According to rev-vdW-DF2, the reaction AlH2I* → AlHI* + H* on Al/Sc-terminated Al3Sc(111) has a TS Al···H distance (bond cleavage) of 2.06 Å, an abs(ν_imag) at the TS, rigid slab of 13 cm⁻¹, a net Bader charge of the adsorbate at the transition state of -1.05 e and a ZPE correction to E_a,fwd of 0.00 eV.
According to rev-vdW-DF2, AlH(CH3)2(ads) → Al(CH3)2(ads) + H(ads) on NiAl(110) with mixed Al/Ni termination has a TS Al···H distance (bond cleavage) of 2.54 Å, an abs(ν_imag) at the TS, rigid slab of 326 cm⁻¹, a net Bader charge of the adsorbate at the transition state of 0.12 e and a ZPE correction to E_a,fwd of -0.05 eV.
According to rev-vdW-DF2, the reaction AlH(N(CH3)2)2* → Al(N(CH3)2)2* + H* on Al-terminated γ-TiAl(110) has a TS Al···H distance (bond cleavage) of 2.21 Å, an abs(ν_imag) at the TS, rigid slab of 568 cm⁻¹, a net Bader charge of the adsorbate at the transition state of -1.69 e and a ZPE correction to E_a,fwd of -0.10 eV.
According to rev-vdW-DF2, the reaction AlH2(hfac)* → AlH(hfac)* + H* on Ru(0001) (hfac: hexafluoroacetylacetonate) has a TS Al···H distance (bond cleavage) of 2.07 Å, an abs(ν_imag) at the TS, rigid slab of 135 cm⁻¹, a net Bader charge of the adsorbate at the transition state of -0.68 e and a ZPE correction to E_a,fwd of -0.02 eV.
According to rev-vdW-DF2, the reaction AlH(acac)* → Al(acac)* + H* on Al-terminated RuAl(100) (acac: acetylacetonate) has a TS Al···H distance (bond cleavage) of 4.08 Å, an abs(ν_imag) at the TS, rigid slab of 156 cm⁻¹, a net Bader charge of the adsorbate at the transition state of -2.45 e and a ZPE correction to E_a,fwd of -0.10 eV.
According to rev-vdW-DF2, the reaction AlH3(N(CH3)3)* → AlH2(N(CH3)3)* + H* on Al/Rh-terminated RhAl(110) (remark: it probably has a faster way to split) has a TS Al···H distance (bond cleavage) of 2.53 Å, an abs(ν_imag) at the TS, rigid slab of 357 cm⁻¹, a net Bader charge of the adsorbate at the transition state of 0.68 e and a ZPE correction to E_a,fwd of -0.05 eV.
At the rev-vdW-DF2 level, the reaction AlH(iPr-amd)* → Al(iPr-amd)* + H* on Al/Co-terminated CoAl(110) (iPr-amd: N,N'-diisopropylacetamidinate) (remark: the program warned about an electronic state) shows a TS Al···H distance (bond cleavage) of 2.39 Å, an abs(ν_imag) at the TS, rigid slab of 427 cm⁻¹, a net Bader charge of the adsorbate at the transition state of 0.67 e and a ZPE correction to E_a,fwd of -0.05 eV.